SrMnTeO6 (P312), neutral Mn interstitial, 27-atom cell, from the pure elements; r²SCAN; defect formation enthalpy ΔHf: 0.0 eV
Nb4AlC3 (P63/mmc), O substituting for C (site 1 of 2), 16.7% O; PBEsol; density of states within about 0.4 eV of the Fermi energy: 0.396 states/eV per atom
BaSr₃Sb₂O (I4mm, #107); PBEsol; elastic stiffness coefficient c13: 22.54 GPa; elastic stiffness coefficient c33: 60.18 GPa; elastic stiffness coefficient c44: 21.39 GPa; VRH Poisson's ratio: 0.236; longitudinal wave velocity of the polycrystalline aggregate: 3.851 km s⁻¹; shear sound speed (polycrystalline): 2.263 km s⁻¹
InCuGa2O4 (C2/m), neutral Ga-on-Cu antisite, 32-atom cell, from the pure elements; PBEsol; defect formation enthalpy ΔHf: -0.8 eV
C40 VSi₂ (P6₂22, #180); HSE06; density of states within about 0.4 eV of the Fermi energy: 0.313 states/eV per atom
Ti₃Nb₂Al₂ (R-3m, #166), neutral antisite Al on the Ti sublattice (next to 4 Al, 6 Nb and 4 Ti), periodic cell with 28 atoms; LAK; density of states within about 0.4 eV of the Fermi energy: 0.844 states/eV per atom
Ag₃Cu₂ (I4/mmm, #139); r²SCAN; density of states within about 0.2 eV of the Fermi energy: 0.277 states/eV per atom
Ti2Pd2Sn (R-3m), (0001) surface, 9.5 Å film; PBEsol+DMFT; largest screened d-shell local moment in the paramagnetic phase: 0.371 Bohr magnetons; max. d-shell μ_inst: 1.692 Bohr magnetons; quasiparticle mass renormalization: 1.343
Pb₃Sn₃S₄Se₂ (P3m1, #156), neutral Pb vacancy defect (site 1 of 3), pure-element reservoirs, 36-atom supercell; N12; defect formation enthalpy ΔHf: 1.0 eV
LaCuPdSb₂ (Cmme, #67), Si-for-Sb substitution (4-fold site), on 1 of 12 sublattice sites; r2SCAN+SOC; density of states within about 0.4 eV of the Fermi energy: 0.400 states/eV per atom
Ti3Nb3Pt2 (R32); r²SCAN; cell volume per atom: 17 Å3/atom
Rh3In (Pmmn), (001) surface, 9.5 Å film; PBEsol; surface energy per unit area: 1.8 J/m2
MnCoGa₂ (P4/mmm, #123), Ir-for-Co substitution, on 1 of 8 sublattice sites; PBEsol; substitution energy: 0.1 eV
hexagonal WSi₂ (P6₂22, #180), Zr-for-W substitution, 11.1% Zr doping; r²SCAN; lattice parameter along the a axis: 4.651 angstrom; lattice constant c: 6.566 angstrom; average distance from the dopant site to its 10 nearest neighbors: 2.674 angstrom; relative change in mean atomic volume: 2.200 %
Co2PtNi3 (R-3m); HSE06; calculated bandgap: 0.0 eV
Mo₈C₃P (P422, #89); r2SCAN+rVV10; formation enthalpy: 0.1 eV atom⁻¹
Ru₃IrNiAl₅ (P4mm, #99); r2SCAN-L; density of states within about 0.4 eV of the Fermi energy: 0.494 states/eV per atom
NbFe₂Te₃ (P2₁/m, #11), 2D sheet, number of layers: 2; HSE06; calculated bandgap: 0.0 eV
WMo3SSe7 (Pm); r2SCAN+rVV10; lattice parameter along the a axis: 5.694 angstrom; cell parameter along the b axis: 3.288 angstrom; lattice constant c: 13.05 angstrom
Ti₃Sn (Pm-3m, #221), Ga-for-Sn substitution, on 1 of 8 sublattice sites; PET-MAD-S 1.6 (machine-learned potential); substitution energy: 0.0 eV
RbKZnSi (Amm2, #38); PBEsol; electron effective mass m*: 0.70 mₑ
IrCuAl2 (Cmme), Pb substituting for Ir, 12.5% Pb; optB88-vdW; density of states within about 0.4 eV of the Fermi energy: 0.275 states/eV per atom
Ti₂RhN (R-3m, #166), (11-20) facet, film 4.4 angstroms in thickness; HISS; E_vac − EF: 3.5 eV
Ti₃VC₃ (Cmcm, #63), neutral Ti interstitial, pure-element reservoirs, 28-atom supercell; rev-vdW-DF2 (remark: doubtful: it includes the strain energy of another functional's geometry); defect formation enthalpy ΔHf: 2.1 eV
InGa₂S₄ (Pm, #6); r2SCAN+D3(BJ); density of states within about 0.4 eV of the Fermi energy: 0.156 states/eV per atom; In₃S₄–Ga₃S₄ mixing energy (R-3m endmembers as reference): 12.33 meV per atom
CaCu4Zn2 (I4/mmm), (101) surface, 7.8 Å film; r2SCAN+D4; density of states within about 0.2 eV of the Fermi energy: 0.405 states/eV per atom
ZrSHCl (R3m, #160), 2D sheet, number of layers: 2; r2SCAN+D3(BJ); direction-averaged hole mass mh (harmonic mean): 0.616 mₑ
chalcopyrite InGaSb₂; HSE06; formation enthalpy: -0.2 eV atom⁻¹
Sc₄Pd₃In (R-3m, #166); r²SCAN; density of states within about 0.4 eV of the Fermi energy: 0.616 states/eV per atom
SrGa₂Se₂Te₂ (Cccm, #66), neutral Ga vacancy defect, periodic cell with 28 atoms; HSE06; calculated largest gap near EF: 1.547 eV; calculated E_gap (HOMO-LUMO): 0.000 eV; net spin magnetic moment per cell: 1 Bohr magnetons; largest on-site spin moment: 0.172 Bohr magnetons
alpha-Zr₂N₂S, (11-20) facet, film 7.2 angstroms in thickness; HLE17; ionisation energy: 5.5 eV
Sc₂TiZnN (P4/mmm, #123), neutral antisite Ti on the Zn sublattice, pure-element reservoirs, 30-atom supercell; HSE06 (remark: doubtful: it includes the strain energy of another functional's geometry); defect formation enthalpy ΔHf: 1.9 eV